HfO2 (amorphous) between the (111) faces of two platinum electrodes, interstitial N (0.9 Å outside the electrode's outer plane; nearest its centre are N at 0.0 Å, Pt at 2.0 Å and Pt at 2.0 Å) in a stack by PBEsol on r2SCAN geometries (remark: atoms' shifts narrowly missed their lab check; one small model of the interface; the stack has a lower, rebuilt form) -> initial-state Pt 4f BE shift due to the defect for the atom with the higher of 2 distinct values 3.7 Å from its center 0.00 eV, initial-state O 1s XPS shift produced by the defect at a single atomic site 3.8 Å from its center 0.00 eV